DFT results

Formula & Space group & Method & Remark & ΔHf [eV per atom] \\
\hline
ordered Mg0.2Zn0.8S & R-3m, no. 166 & DFT-r2SCAN & - & -0.9 \\
Ca3SeSiC2 & Cmmm, no. 65 & TM & - & -0.2 \\
AgAlGeSe3S & P1, no. 1 & DFT-r2SCAN & - & -0.6 \\
ordered PtSn0.75Si0.25S & P1, no. 1 & PET-MAD-S 1.6 (machine-learned potential) & - & -0.7 \\
TiMo2Pt & Ama2 & DFT-PBEsol & - & -0.4 \\
Ta2Nb2VN5 & P3m1 & DFT-PBEsol & - & -1.3 \\
Y3MoO6 & R-3 & LAK & doubtful: it includes the strain energy of another functional's geometry & -3.4 \\
Cu3Au-type MnPd3 & - & revTPSS & - & -0.2 \\
InBNP & Pmc2_1, no. 26 & DFT-HSE06 & doubtful: it includes the strain energy of another functional's geometry & -0.1 \\
Ga7P4Sb3 & R3m, no. 160 & DFT-HSE06 & doubtful: it includes the strain energy of another functional's geometry & -0.3 \\
ordered In0.75Ga0.25As0.5P0.5 & Pmm2, no. 25 & MS-PBEl & doubtful: it includes the strain energy of another functional's geometry & -0.2 \\
Pb4GeS4Se & R3m, no. 160 & SevenNet-l3i5 (machine-learned potential) & - & -0.5 \\